Formula, Symmetry, Functional, Net moment [μB/atom]
MoReRuB, Amm2, DFT-r2SCAN, 0.00
KI3, "P-1, triclinic", DFT-PBE, 0.00
NaVF3, "Cc, monoclinic", r2SCAN+U, 0.00
ZnB2S4, "I-4, tetragonal", DFT-PBE, 0.00